Simulation summary

crystal; symmetry; case; method; remark; result
3C-silicon carbide; F4̄3m; Pt_Si, 3C polytype, charge -1, spin 3/2, about Td symmetry, nucleus: C with 3 Si at 1.85 Å and 1 Pt at 2.07 Å, 2.07 Å from the atom with the most spin, mean of 4 alike; DD-PBE0 on HSE06 geometries; -; "isotropic ¹³C hyperfine coupling constant 5.85 MHz; dipolar part of the ¹³C hyperfine interaction, (A∥ − A_iso)/2 6.26 MHz; integrated spin magnetization in the atom's Voronoi volume 0.261 electrons"
diamond (carbon); -; Co_C, charge -2, spin 3/2, about Td symmetry, nucleus: C with 4 C at 1.54 to 1.56 Å, 2.95 Å from the atom with the most spin, mean of 12 alike; r2SCAN on HSE06 geometries; in a test radical the isotropic part was over 25% off the all-electron value; "isotropic ¹³C hyperfine coupling constant 2.91 MHz; dipolar part of the ¹³C hyperfine interaction, (A∥ − A_iso)/2 0.47 MHz"